Calculated properties

Q: What does MACE-MPA-0 (machine-learned potential) give for a neutral Li interstitial in TaNbW2S8 [P3m1] (36-atom cell, from the pure elements) (remark: doubtful: it includes the strain energy of another functional's geometry)?
A: The defect formation energy is -1.48 eV.

Q: What does DFT-LDA give for a neutral V_Sn center in orthorhombic Sn2Ge3Si3 [Amm2, no. 38] (supercell size: 32 atoms, reference: pure elements) (remark: doubtful: it includes the strain energy of another functional's geometry)?
A: The defect formation energy is 2.08 eV.